HSE06-D3//r2SCAN+rVV10 predicts that HfI4 on hydroxylated monoclinic ZrO2(-111) with 4.5 bridging OH per nm² (molecular adsorption, coverage 0.75 nm⁻²) (remark: not checked against measurements; a bond of the surface opens) has a ΔE_ads (negative means binding) of -4.14 eV.

harmonic transition-state theory on optB88-vdW//rev-vdW-DF2 predicts that the dissociation of adsorbed AlHCl into adsorbed AlCl and H on Ni(111) (remark: the same calculation in rev-vdW-DF2 missed its lab check on barriers; the saddle is mainly another motion than the bond's breaking) has a log10 k_fwd (s⁻¹) at 200 °C of 10.6, a log10 k_fwd (s⁻¹) at 300 °C of 11.0, a log10 k_fwd (s⁻¹) at 400 °C of 11.3 and a common logarithm of the rate constant of the back reaction in s⁻¹ per site, at 300 °C and unit coverages of 4.2.

DFT-r2SCAN gives an O atom (bonded to 3 In; to 4 In without the defect; 2.15 Å from the defect) at interstitial H (charge -1; as a hydroxyl; nearest metals Zn at 2.4 Å, In at 2.6 Å, In at 2.6 Å, In at 3.0 Å and In at 3.0 Å) in amorphous In-Ga-Zn oxide (In:Ga:Zn = 4:2:3) (remark: not checked against measurements; a learned potential made the glass; it may ionize in a larger cell; metals trap two of the electrons, and in HSE06 such forms are almost never as stable as charge +1; includes a lasting rearrangement of the glass; without the cell's charged background, about 0.2 eV higher per unit of positive charge; with the core hole its sign may differ) an initial-state oxygen 1s core-electron binding energy minus its mean value in the film without defects of -0.64 eV and a change in the atom's initial-state O 1s binding energy on introducing the defect of -0.57 eV.

DFT-PBEsol gives wurtzite-structure AlN with 25% of its cation sites occupied by Sc ((0001)-oriented film at +1% biaxial strain, single Al36Sc12N48 special quasirandom structure, lowest unconstrained polarization-switching path found for 48 formula units) (remark: not checked against measurements) a transition-state energy for polarization switching, relative to the initial polar state of 67.4 meV per formula unit.